Relaxed structures from a DFT study of Na on Al's site in Al7BN8 (Cm)

They can include metastable forms and reference structures, such as a clean host or a free molecule. Learned potentials proposed many of the starting structures, and made any amorphous part.

A periodic cell (Al41B6N48Na, charge +1, net moment 1 μB), relaxed in HSE06 with forces of up to 0.16 eV/Å left:
96
Lattice="9.7657 0 0.0055 4.8829 -9.1373 0.0027 -0.0177 0 -10.5579" pbc="T T T"
Al 5.007 -6.123 -10.55
N 8.014 -3.114 -10.547
Al 9.902 -3.087 -10.537
Al 5.048 -0.015 -10.546
Al 9.922 -6.167 -10.43
Al 2.514 -1.544 -9.752
N 10.646 -7.668 -9.686
Al 12.54 -7.624 -9.69
Al 2.52 -4.612 -9.65
N 5.518 -4.577 -9.653
Al 7.356 -1.574 -9.672
N 10.393 -1.522 -9.657
N 5.026 -7.693 -9.615
N 8.213 -6.147 -9.588
N 10.43 -4.58 -9.598
N 5.486 -1.595 -9.624
Al 7.364 -4.458 -9.479
Na 7.114 -8.178 -9.088
N 8.411 -6.681 -8.325
Al 10.115 -7.48 -7.959
Al 4.962 -4.553 -7.869
Al 4.939 -1.474 -7.863
Al 9.803 -1.548 -7.901
Al 4.853 -7.576 -7.814
N 3.079 -4.689 -7.804
Al 9.816 -4.539 -7.846
N 7.899 -1.55 -7.811
N 2.983 -1.385 -7.762
N 12.754 -7.434 -7.696
N 7.887 -4.173 -7.695
N 10.348 -9.058 -7.024
Al 12.211 -9.095 -6.97
N 5.577 -6.088 -7.017
N 10.672 -6.001 -6.966
Al 7.391 -5.83 -7.012
Al 2.479 -3.11 -6.985
N 5.675 -2.991 -7.006
N 10.414 -3.021 -6.988
B 7.325 -2.938 -6.975
N 0.854 -0.038 -7.004
B 12.243 -6.064 -6.946
B 2.289 -0.457 -6.769
N 12.755 -6.079 -5.371
N 7.84 -2.99 -5.381
N 2.935 -0.08 -5.444
Al 4.873 -6.083 -5.291
N 8.007 -6.099 -5.318
Al 9.892 -6.087 -5.269
N 3.105 -3.064 -5.264
Al 4.98 -3.035 -5.263
Al 9.738 -3.036 -5.278
Al 4.863 -0.002 -5.3
N 12.851 -9.136 -5.247
Al 0.063 -0.016 -5.241
Al 7.334 -7.61 -4.482
N 5.474 -7.599 -4.392
N 10.336 -7.638 -4.365
Al 12.232 -7.638 -4.364
N 5.492 -4.589 -4.376
Al 7.364 -4.571 -4.439
Al 2.464 -4.546 -4.37
N 5.453 -1.489 -4.365
N 10.358 -1.549 -4.357
N 10.341 -4.544 -4.35
Al 2.461 -1.623 -4.322
Al 7.335 -1.481 -4.345
Al 4.917 -7.672 -2.607
Al 9.826 -7.618 -2.576
N 7.87 -7.455 -2.614
N 7.874 -4.781 -2.573
Al 4.914 -4.551 -2.604
Al 9.825 -4.613 -2.572
Al 4.924 -1.542 -2.573
Al 9.824 -1.54 -2.578
N 12.783 -7.747 -2.536
N 3.007 -4.456 -2.545
N 3.012 -1.688 -2.536
N 7.908 -1.446 -2.535
B 7.201 -6.126 -2.244
N 5.755 -6.118 -1.807
N 5.709 -0.02 -1.774
N 10.362 -6.112 -1.672
Al 12.229 -6.105 -1.714
B 2.45 -3.079 -1.736
N 5.532 -3.068 -1.733
Al 7.361 -3.083 -1.706
N 10.573 -3.077 -1.743
B 7.317 -0.06 -1.725
N 0.661 -0.017 -1.748
Al 2.498 -0.01 -1.683
N 2.995 -3.1 -0.159
N 7.861 -0.108 -0.222
N 3.251 -0.132 -0.071
N 12.921 -6.042 -0.044
Al 4.886 -3.069 -0.013
Al 9.731 -0.067 -0.046

A periodic cell (Al41B6N48Na, charge -2), relaxed in HSE06:
96
Lattice="9.7657 0 0.0055 4.8829 -9.1373 0.0027 -0.0177 0 -10.5579" pbc="T T T"
Al 4.915 -6.118 -10.501
Al 9.886 -3.055 -10.537
Al 4.851 -3.048 -10.542
N 8.011 -3.023 -10.544
Al 5.004 -0.024 -10.532
Al 9.708 -0.017 -10.548
Al 7.354 -4.547 -9.709
N 5.144 -7.66 -9.606
N 10.358 -7.596 -9.619
Al 12.299 -7.592 -9.63
N 5.47 -4.565 -9.643
N 10.331 -4.612 -9.636
Al 12.209 -4.611 -9.637
N 5.511 -1.576 -9.616
Al 7.368 -1.553 -9.648
Al 2.502 -1.504 -9.649
N 10.374 -1.509 -9.633
Na 7.349 -7.678 -9.538
Al 4.95 -4.599 -7.861
Al 9.812 -4.574 -7.859
Al 4.939 -1.531 -7.857
Al 9.857 -1.526 -7.854
Al 9.816 -7.659 -7.819
Al 4.9 -7.611 -7.83
N 3.022 -4.722 -7.801
N 7.899 -4.472 -7.828
N 7.93 -1.637 -7.818
N 3.041 -1.435 -7.793
N 12.739 -7.479 -7.732
N 7.99 -7.788 -7.464
N 5.701 -9.13 -6.977
N 5.535 -6.101 -6.979
N 10.572 -6.098 -6.999
B 12.192 -6.125 -6.984
Al 2.494 -3.063 -6.994
N 5.7 -3.061 -7.023
N 10.416 -3.057 -7.001
B 7.333 -3.036 -7.023
N 5.544 -0.045 -6.965
Al 7.369 -0.017 -6.963
B 7.354 -9.059 -6.896
Al 7.385 -6.121 -6.934
N 7.846 -3.016 -5.51
N 12.746 -6.114 -5.39
Al 4.875 -6.102 -5.267
N 3.137 -3.061 -5.27
Al 9.743 -3.073 -5.284
Al 5.008 -3.049 -5.262
N 2.951 -0.039 -5.283
Al 4.849 -0.019 -5.261
N 7.997 -6.055 -5.186
Al 9.875 -6.092 -5.247
Al 0.119 -0.013 -5.24
N 8.007 -0.004 -5.237
Al 12.236 -7.651 -4.354
Al 2.529 -4.556 -4.374
N 5.487 -4.597 -4.353
N 10.442 -4.553 -4.397
Al 7.376 -4.506 -4.412
Al 7.382 -1.507 -4.356
N 5.481 -7.598 -4.336
Al 7.36 -7.568 -4.321
N 10.344 -7.649 -4.344
Al 2.464 -1.606 -4.346
N 10.341 -1.578 -4.346
N 5.499 -1.516 -4.344
N 8.074 -4.185 -2.799
Al 4.917 -7.664 -2.568
Al 9.814 -7.597 -2.556
Al 5.006 -4.575 -2.557
Al 9.844 -4.505 -2.631
Al 4.942 -1.538 -2.563
Al 9.806 -1.54 -2.564
N 12.784 -7.709 -2.518
N 7.874 -7.515 -2.455
N 3.074 -4.457 -2.526
N 3.032 -1.715 -2.546
N 7.895 -1.281 -2.504
N 10.395 -6.057 -1.759
N 10.584 -9.124 -1.746
B 12.202 -9.126 -1.725
N 5.704 -6.162 -1.696
Al 12.233 -6.07 -1.716
B 2.473 -3.054 -1.708
N 5.546 -3.044 -1.694
N 10.639 -3.039 -1.721
Al 7.394 -2.938 -1.72
Al 2.494 -0.094 -1.678
N 0.647 -0.029 -1.715
B 7.224 -6.43 -1.497
N 7.882 -5.963 -0.298
N 7.819 -0.018 -0.15
N 2.978 -3.097 -0.115
N 3.237 -0.206 -0.081
Al 9.74 -6.113 -0.028
N 12.826 -6.071 0.005

A periodic cell (Al41B6N48Na, charge -1, net moment 1 μB), relaxed in HSE06 with forces of up to 0.10 eV/Å left:
96
Lattice="9.7657 0 0.0055 4.8829 -9.1373 0.0027 -0.0177 0 -10.5579" pbc="T T T"
Al 4.925 -6.119 -10.499
N 12.815 -6.063 -10.547
Al 4.866 -3.056 -10.544
Al 9.874 -3.057 -10.538
N 8.004 -3.03 -10.544
Al 5.128 -0.023 -10.539
Al 9.679 -0.016 -10.542
Al 7.353 -4.555 -9.699
N 5.172 -7.668 -9.616
Na 7.372 -7.721 -9.558
N 10.329 -7.591 -9.619
Al 12.289 -7.576 -9.619
Al 2.448 -4.609 -9.627
N 5.469 -4.565 -9.642
N 10.337 -4.605 -9.636
Al 2.458 -1.56 -9.579
N 5.504 -1.577 -9.616
Al 7.372 -1.567 -9.636
N 10.361 -1.505 -9.628
Al 4.949 -4.598 -7.858
Al 9.81 -4.572 -7.856
Al 9.81 -7.655 -7.806
Al 4.905 -7.609 -7.835
N 3.023 -4.716 -7.795
N 7.899 -4.474 -7.828
N 7.922 -1.637 -7.813
Al 4.941 -1.532 -7.848
Al 9.841 -1.524 -7.839
N 3.04 -1.436 -7.784
N 12.739 -7.476 -7.736
N 7.978 -7.796 -7.479
N 5.696 -9.129 -6.975
N 5.532 -6.101 -6.982
N 10.571 -6.096 -7.002
B 12.19 -6.122 -6.978
Al 2.491 -3.069 -6.977
N 5.7 -3.061 -7.023
N 10.415 -3.054 -7
B 7.331 -3.036 -7.014
N 5.539 -0.041 -6.966
Al 7.365 -0.013 -6.962
B 7.341 -9.051 -6.888
Al 7.38 -6.119 -6.94
N 7.847 -3.013 -5.505
N 12.745 -6.112 -5.388
Al 4.875 -6.1 -5.27
N 3.14 -3.053 -5.258
Al 5.012 -3.051 -5.261
Al 9.745 -3.07 -5.281
N 2.95 -0.032 -5.28
Al 4.85 -0.016 -5.26
N 7.999 -6.053 -5.193
Al 9.877 -6.087 -5.248
Al 0.116 -0.007 -5.236
N 8.007 0 -5.239
Al 12.233 -7.649 -4.357
Al 2.529 -4.552 -4.371
N 5.488 -4.598 -4.353
N 10.443 -4.55 -4.397
Al 7.378 -4.507 -4.411
Al 7.38 -1.503 -4.362
N 5.48 -7.594 -4.332
Al 7.356 -7.558 -4.332
N 10.342 -7.645 -4.347
Al 2.462 -1.599 -4.35
N 10.342 -1.572 -4.34
N 5.498 -1.514 -4.348
N 8.072 -4.201 -2.791
Al 4.907 -7.656 -2.571
Al 9.819 -7.584 -2.566
Al 5.009 -4.571 -2.561
Al 9.845 -4.503 -2.636
Al 4.959 -1.542 -2.576
Al 9.796 -1.541 -2.565
N 12.777 -7.707 -2.513
N 3.073 -4.444 -2.516
N 3.043 -1.698 -2.521
N 7.891 -1.28 -2.501
N 7.873 -7.515 -2.449
N 10.578 -9.121 -1.763
N 10.395 -6.051 -1.756
Al 2.455 -0.073 -1.757
B 12.204 -9.121 -1.739
N 5.7 -6.159 -1.697
Al 12.231 -6.062 -1.713
B 2.465 -3.054 -1.711
N 5.547 -3.042 -1.696
N 10.637 -3.034 -1.717
Al 7.394 -2.945 -1.724
N 0.632 -0.024 -1.704
B 7.217 -6.419 -1.5
N 7.876 -5.983 -0.29
N 2.986 -3.063 -0.113
N 3.273 -0.289 -0.123
N 7.79 -0.012 -0.138
Al 9.737 -6.095 -0.033

A periodic cell (Al41B6N48Na, net moment 2 μB), relaxed in HSE06 with forces of up to 0.17 eV/Å left:
96
Lattice="9.7657 0 0.0055 4.8829 -9.1373 0.0027 -0.0177 0 -10.5579" pbc="T T T"
Al 4.947 -6.096 -10.542
N 8.021 -3.029 -10.543
Al 9.902 -3.04 -10.539
Al 5.016 -0.025 -10.547
Al 2.476 -4.593 -9.652
Al 2.498 -1.471 -9.671
N 5.229 -7.624 -9.621
Na 7.424 -7.57 -9.569
N 10.366 -7.59 -9.624
Al 12.326 -7.587 -9.647
N 5.477 -4.552 -9.64
N 10.361 -4.593 -9.633
Al 7.335 -4.466 -9.637
N 5.514 -1.572 -9.621
Al 7.377 -1.544 -9.647
N 10.373 -1.496 -9.639
Al 4.938 -4.595 -7.861
Al 9.835 -4.568 -7.859
Al 4.952 -1.528 -7.86
Al 9.853 -1.537 -7.863
Al 4.908 -7.613 -7.85
Al 9.944 -7.65 -7.824
N 3.026 -4.713 -7.804
N 7.915 -4.472 -7.814
N 7.929 -1.666 -7.797
N 3.035 -1.405 -7.788
N 12.748 -7.485 -7.749
N 8.012 -7.821 -7.429
N 5.532 -6.103 -6.99
N 10.586 -6.087 -6.998
B 12.211 -6.11 -6.983
Al 2.496 -3.06 -6.993
N 5.711 -3.062 -7.017
N 10.421 -3.057 -7
B 7.326 -3.03 -6.992
N 0.83 -0.007 -7.003
N 5.562 -0.043 -6.972
Al 7.392 -0.027 -6.963
Al 7.353 -6.054 -6.925
B 2.453 -0.05 -6.927
N 12.738 -6.099 -5.394
N 7.856 -3.048 -5.423
N 2.98 -0.033 -5.357
Al 4.867 -6.102 -5.27
N 3.134 -3.058 -5.272
Al 5.009 -3.052 -5.261
Al 9.758 -3.051 -5.288
Al 0.131 -0.009 -5.25
Al 4.886 -0.021 -5.263
N 8.019 -6.088 -5.229
Al 9.9 -6.096 -5.244
N 8.023 -0.011 -5.244
N 10.379 -7.65 -4.361
Al 12.263 -7.657 -4.358
N 5.499 -7.595 -4.358
Al 7.375 -7.592 -4.351
N 5.491 -4.6 -4.361
Al 7.365 -4.583 -4.381
Al 2.496 -4.541 -4.376
N 10.381 -4.542 -4.364
Al 2.485 -1.594 -4.35
N 10.373 -1.563 -4.359
N 5.5 -1.515 -4.35
Al 7.379 -1.498 -4.358
Al 4.966 -7.633 -2.574
Al 9.84 -7.615 -2.581
N 7.927 -4.659 -2.559
Al 4.954 -4.551 -2.579
Al 9.852 -4.57 -2.589
Al 4.944 -1.536 -2.57
Al 9.849 -1.512 -2.574
N 12.816 -7.747 -2.522
N 7.921 -7.475 -2.529
N 3.042 -4.44 -2.537
N 3.031 -1.685 -2.542
N 7.931 -1.395 -2.524
B 7.334 -6.054 -1.795
N 10.442 -6.093 -1.752
N 5.731 -0.002 -1.755
N 5.712 -6.085 -1.743
Al 12.276 -6.092 -1.731
B 2.461 -3.051 -1.729
N 10.598 -3.05 -1.738
N 5.547 -3.045 -1.709
Al 7.385 -3.023 -1.706
N 0.669 -0.004 -1.719
Al 2.515 -0.013 -1.691
B 7.337 -0.01 -1.728
N 7.951 -5.829 -0.362
N 7.844 -0.019 -0.152
N 2.973 -3.07 -0.132
N 3.239 -0.143 -0.072
Al 4.878 -9.129 0
Al 9.858 -6.092 -0.023
N 12.851 -6.065 -0.002
Al 4.866 -3.039 0.001

A periodic cell (Al41B6N48Na, charge +4), relaxed in HSE06 with forces of up to 0.41 eV/Å left:
96
Lattice="9.7657 0 0.0055 4.8829 -9.1373 0.0027 -0.0177 0 -10.5579" pbc="T T T"
Al 9.727 -6.167 -10.479
N 12.993 -6.137 -10.537
Al 9.907 -3.112 -10.528
N 3.199 -0.051 -10.538
N 6.677 -6.79 -10.003
Al 12.363 -7.713 -9.872
Al 7.339 -1.59 -9.65
Al 2.48 -1.459 -9.684
N 10.487 -7.605 -9.608
N 10.354 -4.652 -9.608
Al 2.477 -4.645 -9.63
N 5.438 -4.476 -9.617
Al 7.314 -4.417 -9.594
N 5.486 -1.539 -9.605
N 10.357 -1.497 -9.617
N 6.625 -7.151 -8.804
Na 8.486 -8.285 -8.452
N 12.917 -7.941 -8.084
Al 9.8 -4.536 -7.853
Al 9.79 -1.587 -7.863
Al 10.978 -7.504 -7.838
Al 4.896 -4.536 -7.838
N 7.891 -4.42 -7.805
N 7.903 -1.794 -7.806
Al 4.999 -1.504 -7.83
Al 4.991 -7.661 -7.742
N 3.005 -4.652 -7.721
N 3.008 -1.358 -7.716
N 10.465 -9.067 -7.014
Al 7.198 -5.895 -6.995
B 7.326 -3.055 -6.984
N 10.409 -3.05 -6.982
N 5.687 -3.042 -6.998
Al 7.454 -0.231 -6.969
N 0.844 -0.091 -6.953
N 5.4 -6.066 -6.945
N 10.695 -5.943 -6.918
Al 2.467 -3.015 -6.931
B 12.138 -5.585 -6.688
B 2.28 -0.461 -6.705
N 7.966 -6.141 -5.37
N 12.706 -5.998 -5.357
N 7.839 -3.057 -5.419
N 2.946 -0.056 -5.422
Al 9.766 -9.129 -5.296
Al 9.732 -3.053 -5.264
N 7.989 -0.006 -5.254
Al 4.83 -6.051 -5.213
Al 9.836 -6.092 -5.229
N 3.102 -3.046 -5.222
Al 4.985 -3.034 -5.247
Al 0.074 -0.018 -5.193
N 5.452 -7.586 -4.38
Al 7.324 -7.598 -4.397
N 10.328 -7.631 -4.364
Al 12.205 -7.645 -4.375
N 5.493 -4.566 -4.364
Al 7.364 -4.605 -4.392
N 10.379 -1.564 -4.361
N 5.461 -1.484 -4.367
Al 7.338 -1.512 -4.365
N 10.316 -4.551 -4.322
Al 2.426 -4.477 -4.273
Al 2.484 -1.595 -4.278
Al 4.913 -7.626 -2.606
Al 9.814 -7.603 -2.573
N 7.881 -7.452 -2.556
Al 4.919 -4.499 -2.619
Al 4.928 -1.528 -2.576
Al 9.839 -1.546 -2.616
N 7.917 -1.418 -2.559
N 12.771 -7.745 -2.546
N 7.889 -4.736 -2.542
Al 9.807 -4.6 -2.538
N 3.006 -4.431 -2.477
N 3.013 -1.665 -2.48
N 5.695 -6.064 -1.859
B 7.269 -6.084 -1.932
N 5.555 -9.125 -1.752
N 5.715 -0.003 -1.77
B 7.314 -0.047 -1.818
Al 12.241 -6.1 -1.705
Al 7.362 -3.056 -1.721
B 2.432 -3.041 -1.694
N 5.525 -3.036 -1.698
N 10.572 -3.049 -1.72
Al 7.41 -9.108 -1.633
N 10.382 -6.109 -1.643
N 7.858 -0.105 -0.258
Al 5.059 -5.891 -0.151
Al 9.656 -0.326 -0.207
N 2.93 -3.081 -0.081
N 7.72 -6.114 -0.047
N 8.043 -3.056 -0.001
Al 4.823 -2.982 0
Al 5.034 -0.02 -0.014

A periodic cell (Al41B6N48Na, charge -1, net moment 1 μB), relaxed in HSE06 with forces of up to 0.24 eV/Å left:
96
Lattice="9.7657 0 0.0055 4.8829 -9.1373 0.0027 -0.0177 0 -10.5579" pbc="T T T"
Al 4.977 -6.099 -10.535
Al 4.87 -3.051 -10.549
Al 9.885 -3.053 -10.533
N 8.018 -3.022 -10.541
Al 5.153 -0.016 -10.548
Al 7.381 -4.546 -9.683
N 5.172 -7.653 -9.629
Na 7.376 -7.674 -9.622
N 10.371 -7.588 -9.628
Al 12.334 -7.569 -9.632
Al 2.473 -4.604 -9.639
N 10.367 -4.593 -9.629
N 5.489 -4.548 -9.641
N 5.524 -1.574 -9.624
Al 7.388 -1.568 -9.632
Al 2.476 -1.535 -9.608
N 10.375 -1.496 -9.635
Al 4.962 -4.594 -7.864
Al 9.828 -4.565 -7.856
Al 4.962 -1.527 -7.858
Al 9.826 -7.653 -7.827
Al 4.924 -7.606 -7.847
N 3.036 -4.708 -7.798
N 7.915 -4.457 -7.805
N 7.936 -1.65 -7.794
Al 9.854 -1.52 -7.845
N 3.052 -1.423 -7.798
N 12.76 -7.472 -7.739
N 7.991 -7.794 -7.522
N 5.712 -9.129 -6.991
N 5.544 -6.098 -6.989
Al 7.391 -6.127 -6.959
N 10.586 -6.089 -7.006
B 12.203 -6.116 -6.985
Al 2.503 -3.061 -6.988
N 5.716 -3.058 -7.017
B 7.34 -3.057 -7.003
N 10.427 -3.048 -6.995
N 5.557 -0.037 -6.977
Al 7.383 -0.007 -6.968
B 7.366 -9.073 -6.929
N 12.741 -6.094 -5.386
N 7.859 -3.04 -5.425
Al 4.876 -6.095 -5.278
Al 9.883 -6.093 -5.258
N 3.135 -3.055 -5.262
Al 9.757 -3.053 -5.283
Al 5.011 -3.048 -5.265
N 2.971 -0.036 -5.323
Al 4.867 -0.005 -5.274
Al 5.02 -9.136 -5.246
N 8.01 -6.066 -5.22
N 8.024 -0.003 -5.244
Al 7.385 -7.575 -4.356
N 10.382 -7.642 -4.364
Al 12.264 -7.648 -4.359
N 5.482 -4.59 -4.36
Al 7.363 -4.576 -4.378
Al 2.495 -4.541 -4.369
N 10.384 -4.543 -4.363
Al 2.483 -1.583 -4.36
N 10.369 -1.56 -4.351
N 5.498 -1.506 -4.357
Al 7.379 -1.494 -4.37
N 5.501 -7.585 -4.349
Al 4.965 -7.608 -2.569
Al 9.841 -7.602 -2.586
N 7.922 -4.633 -2.576
Al 9.831 -4.573 -2.587
Al 4.961 -4.549 -2.575
Al 4.958 -1.535 -2.58
Al 9.839 -1.515 -2.574
N 12.817 -7.736 -2.518
N 7.93 -7.488 -2.523
N 3.042 -4.431 -2.527
N 3.035 -1.679 -2.523
N 7.93 -1.388 -2.529
Al 7.373 -9.131 -1.767
N 5.734 0 -1.775
N 5.544 -9.136 -1.712
N 5.707 -6.071 -1.738
N 10.432 -6.089 -1.741
Al 12.261 -6.082 -1.711
B 7.36 -6.024 -1.7
B 2.461 -3.05 -1.726
N 5.549 -3.036 -1.708
Al 7.393 -3.033 -1.707
N 10.599 -3.044 -1.732
B 7.343 -0.009 -1.737
N 7.917 -5.913 -0.282
N 7.812 -0.026 -0.157
N 2.984 -3.053 -0.131
N 3.298 -0.259 -0.138
Al 9.746 -6.089 -0.02
N 12.87 -6.053 0.002
Al 9.72 -0.005 0.001

A periodic cell (Al41B6N48Na, charge +3, net moment 1 μB), relaxed in HSE06 with forces of up to 0.29 eV/Å left:
96
Lattice="9.7657 0 0.0055 4.8829 -9.1373 0.0027 -0.0177 0 -10.5579" pbc="T T T"
Al 9.884 -3.077 -10.551
Al 10.015 -6.158 -10.475
N 8.006 -3.109 -10.549
N 10.612 -7.672 -9.692
Al 12.509 -7.623 -9.698
N 5.515 -4.588 -9.652
Al 2.464 -1.622 -9.68
Al 7.37 -1.572 -9.667
N 5.127 -7.688 -9.622
Al 2.518 -4.617 -9.643
N 10.405 -4.578 -9.604
N 5.484 -1.6 -9.632
N 10.377 -1.518 -9.649
N 8.308 -6.115 -9.497
Al 7.335 -4.398 -9.458
Na 7.138 -8.334 -8.951
N 8.4 -6.677 -8.366
Al 10.203 -7.512 -7.942
Al 4.941 -4.561 -7.868
Al 4.948 -1.491 -7.861
Al 9.79 -1.537 -7.885
Al 4.842 -7.572 -7.829
N 3.054 -4.692 -7.801
Al 9.839 -4.483 -7.832
N 7.892 -1.567 -7.81
N 2.979 -1.376 -7.767
N 12.725 -7.444 -7.732
N 7.905 -4.183 -7.694
N 10.353 -9.078 -7.026
Al 12.219 -9.117 -6.962
N 5.562 -6.093 -7.02
N 10.622 -5.99 -6.988
B 12.232 -6.047 -6.96
Al 7.353 -5.794 -6.971
Al 2.485 -3.106 -6.96
N 5.676 -3.009 -7.015
N 10.426 -2.993 -6.974
B 7.328 -2.943 -6.963
N 0.851 -0.031 -7
B 2.275 -0.463 -6.743
N 12.734 -6.077 -5.401
N 7.838 -2.992 -5.384
N 2.932 -0.081 -5.441
N 12.855 -9.134 -5.251
Al 4.859 -6.083 -5.289
N 7.997 -6.097 -5.314
Al 9.879 -6.081 -5.268
Al 4.986 -3.038 -5.264
Al 9.736 -3.027 -5.265
Al 4.859 -0.008 -5.301
N 3.11 -3.06 -5.249
Al 0.064 -0.013 -5.231
Al 7.324 -7.606 -4.486
N 5.468 -7.594 -4.39
N 10.329 -7.638 -4.383
Al 12.223 -7.637 -4.379
N 5.49 -4.592 -4.381
Al 7.361 -4.566 -4.426
Al 2.459 -4.546 -4.372
N 10.34 -4.541 -4.357
N 5.455 -1.491 -4.373
Al 7.335 -1.478 -4.351
Al 2.462 -1.621 -4.313
N 10.363 -1.544 -4.345
Al 4.907 -7.664 -2.615
Al 9.831 -7.613 -2.602
N 7.87 -7.451 -2.601
N 7.875 -4.779 -2.565
Al 9.825 -4.606 -2.585
Al 4.915 -4.546 -2.613
Al 4.94 -1.549 -2.592
Al 9.813 -1.537 -2.577
N 12.776 -7.753 -2.545
N 3.005 -4.439 -2.539
N 3.022 -1.669 -2.504
N 7.9 -1.431 -2.532
B 7.192 -6.113 -2.244
Al 7.343 -9.126 -1.762
N 5.75 -6.114 -1.807
B 7.328 -0.051 -1.757
N 5.706 -0.017 -1.796
N 10.374 -6.111 -1.697
Al 12.243 -6.102 -1.738
B 2.438 -3.083 -1.74
N 5.53 -3.067 -1.735
Al 7.356 -3.078 -1.713
N 10.574 -3.073 -1.742
N 0.647 -0.01 -1.742
N 7.845 -0.09 -0.208
N 2.997 -3.089 -0.149
N 3.274 -0.197 -0.107
Al 5.022 -6.129 -0.002
N 12.909 -6.05 -0.042
Al 4.894 -3.079 -0.021
Al 9.724 -0.054 -0.043
Al 5.187 -0.034 -0.012

A periodic cell (Al41B6N48Na, charge +2, net moment 2 μB), relaxed in HSE06 with forces of up to 0.24 eV/Å left:
96
Lattice="9.7657 0 0.0055 4.8829 -9.1373 0.0027 -0.0177 0 -10.5579" pbc="T T T"
Al 5.021 -6.125 -10.549
N 8.009 -3.121 -10.549
Al 9.89 -3.087 -10.54
Al 9.911 -6.149 -10.434
N 10.624 -7.652 -9.682
Al 12.52 -7.612 -9.681
N 5.515 -4.575 -9.652
Al 2.466 -1.615 -9.673
Al 7.365 -1.591 -9.661
N 10.378 -1.516 -9.65
N 5.081 -7.697 -9.623
N 8.192 -6.178 -9.607
Al 2.52 -4.62 -9.639
N 10.428 -4.573 -9.598
N 5.481 -1.592 -9.629
Al 7.361 -4.473 -9.482
Na 7.137 -8.26 -9.047
N 8.394 -6.703 -8.337
Al 10.108 -7.474 -7.948
Al 4.961 -4.553 -7.867
Al 4.948 -1.476 -7.857
Al 9.787 -1.546 -7.884
Al 4.86 -7.571 -7.823
N 3.076 -4.685 -7.799
Al 9.819 -4.528 -7.841
N 7.89 -1.555 -7.809
N 2.98 -1.377 -7.768
N 12.756 -7.436 -7.712
N 7.891 -4.18 -7.701
N 10.347 -9.056 -7.027
Al 12.212 -9.094 -6.97
N 5.574 -6.087 -7.017
N 10.668 -5.996 -6.969
Al 7.388 -5.835 -7.017
Al 2.48 -3.116 -6.967
N 5.674 -2.994 -7.01
N 10.418 -3.014 -6.983
B 7.327 -2.948 -6.977
N 0.852 -0.037 -7.002
B 12.239 -6.057 -6.946
B 2.282 -0.453 -6.76
N 12.752 -6.076 -5.376
N 7.842 -2.991 -5.383
N 2.934 -0.079 -5.445
Al 4.872 -6.081 -5.293
N 8.008 -6.096 -5.322
Al 9.892 -6.081 -5.27
N 3.109 -3.059 -5.251
Al 4.985 -3.036 -5.264
Al 9.739 -3.034 -5.272
Al 4.864 0.001 -5.301
N 12.853 -9.132 -5.249
Al 0.062 -0.011 -5.238
Al 7.332 -7.602 -4.493
N 5.474 -7.596 -4.388
N 10.334 -7.635 -4.37
Al 12.23 -7.634 -4.37
N 5.491 -4.588 -4.377
Al 7.364 -4.57 -4.443
Al 2.465 -4.546 -4.365
N 5.455 -1.487 -4.37
Al 7.337 -1.48 -4.353
N 10.344 -4.541 -4.348
Al 2.463 -1.617 -4.322
N 10.362 -1.544 -4.349
Al 4.906 -7.66 -2.611
Al 9.833 -7.606 -2.588
N 7.871 -7.453 -2.606
N 7.874 -4.781 -2.573
Al 9.826 -4.61 -2.574
Al 4.914 -4.547 -2.607
Al 4.942 -1.544 -2.587
Al 9.815 -1.539 -2.577
N 12.775 -7.744 -2.535
N 3.004 -4.439 -2.533
N 3.023 -1.666 -2.513
N 7.903 -1.438 -2.533
B 7.197 -6.115 -2.242
Al 7.345 -9.125 -1.764
N 5.753 -6.114 -1.809
N 5.708 -0.015 -1.79
N 10.362 -6.107 -1.67
Al 12.229 -6.098 -1.709
B 2.442 -3.079 -1.732
N 5.532 -3.065 -1.734
Al 7.359 -3.085 -1.71
N 10.575 -3.07 -1.739
B 7.327 -0.054 -1.74
N 0.647 -0.009 -1.74
N 3.001 -3.079 -0.151
N 7.837 -0.102 -0.209
N 3.287 -0.21 -0.117
N 12.931 -6.042 -0.038
Al 4.897 -3.076 -0.014
Al 9.71 -0.06 -0.042
Al 5.199 -0.014 0.002
